Computed values

SG4 run on Hf₂O₆PbSr (Imm2) finished: mean atomic volume = 14 Å³/atom